DFT results

compound & space group & functional & polycrystalline shear modulus in the Voigt-Reuss-Hill approximation [GPa] & Young's modulus (Voigt–Reuss–Hill average) [GPa] & isotropic Poisson ratio (VRH) & isotropic aggregate VP [km/s] & polycrystalline shear wave velocity [km/s] & elastic Debye temperature θD [K] \\
\hline
orthorhombic CdAg2GeSe2Te2 & Fmm2 & DFT-PBEsol & 14.14 & 38.81 & 0.372 & 3.416 & 1.541 & 169.6 \\